When CaNi4Ge6 in No. 121 is calculated with r²SCAN, the states at the Fermi level per eV per atom of its element (Ca 3d) is 0.23, the states at the Fermi level per eV per atom of its element (Ni 3d) is 0.50, the states at the Fermi level per eV per atom of its element (Ge 4s) is 0.098 and the states at the Fermi level per eV per atom of its element (Ge 4p) is 0.30.
We ran r²SCAN on CsCuZrBr6 in C2 and found that its r2SCAN gap without the coupling is 1.97 eV.